Q: What does optB88-vdW//rev-vdW-DF2 give for the reaction Rh(EtCp)(cod)* → Rh(cyclo[C(CHCH3)CHCHCHCH])(cod)* + H* on Rh(211) precovered with 11.2 H per nm² (1.78 nm² cell, cod: 1,5-cyclooctadiene) (remark: the same calculation in rev-vdW-DF2 missed its lab check on clean surfaces' barriers; an adsorbate's ring lies on the surface, and has nearly left its metal)?
A: The forward activation barrier from the adsorbed reactant is 0.74 eV.